| crystal | symmetry | system | functional | remark | result | observed |
|---|---|---|---|---|---|---|
| Hf3N4 | I41/amd | Al substituting for Hf (4-fold site), 1 in 12 | LAK | doubtful: it includes the strain energy of another functional's geometry | substitution energy 3.7 eV | - |
| SnSSe | Cm | As substituting for Se (site 3 of 3), 25% As | SCAN | - | calculated gap between filled and empty levels 0.000 eV | - |
| Ge2CO2 | I-4m2 | sheet, 5 layers | PBE+D3(BJ) | - | mean electron effective mass 0.28 m_e | - |
| SnSi$_{5}$Ge$_{2}$C$_{4}$ | Pm | - | r2SCAN meta-GGA | - | volume 15 Å³/atom | - |
| TaPt$_{3}$S$_{2}$Se$_{6}$ | Pm | - | PBE+D3(BJ) | - | lattice constant a 8.229 Å; lattice constant b 3.613 Å; lattice constant c 8.261 Å | - |
| TiNiSi$_{2}$ | Pmmm | tantalum at the titanium position, +1.5% equibiaxial strain parallel to (010), a {110} plane of the underlying tetragonal lattice, Ta doping level 12.5% | AM05 | - | density of states within about 0.4 eV of the Fermi level 0.509 states/eV per atom | - |
| fluorite-type CoSi2 | Fm-3m | Mn substituting for Co, 1 in 8 | AM05 | doubtful: it includes the strain energy of another functional's geometry | substitution energy 1.4 eV | - |
| Cd$_{3}$Br$_{4}$Cl$_{2}$ | P-1 | - | rev-vdW-DF2 | - | volume 28 Å³/atom | - |
| HgGeN$_{2}$ | P3m1 | lithium at the mercury position, 11.1% Li-doped | GGA-PBEsol | doubtful | density of states within about 0.4 eV of the Fermi level 0.190 states/eV per atom | - |
| BN | P-6m2 | two-dimensional structure, 4 monolayers | rVV10 | - | mean distance to the nearest neighbour 1.455 Å; height between the outermost atoms 9.943 Å; mean spacing of the layers 3.314 Å | - |
| Li6PtPb2 | P-62m | Sb substituting for Pb, 1 in 6 | GGA-PBE | doubtful: it includes the strain energy of another functional's geometry | substitution energy -0.8 eV | - |
| zinc-blende BeSe | - | - | r2SCAN meta-GGA | - | lattice constant a 5.168 Å | a = 5.14 Å (cF8) |